{"compound": "RhPd", "space_group": "#164", "method": "r²SCAN", "total magnetic moment per atom [Bohr magnetons per atom]": 0.9}
{"compound": "NaCdTl", "space_group": "#63", "method": "r²SCAN", "volume [Å³ per atom]": 27}
{"compound": "HoPt2Ge2", "space_group": "#129", "method": "GGA-PBE", "energy above the convex hull of competing phases [meV atom⁻¹]": 25}
{"compound": "LiLuW2O8", "space_group": "I-4", "method": "r²SCAN", "total magnetic moment per atom [Bohr magnetons per atom]": 0.0}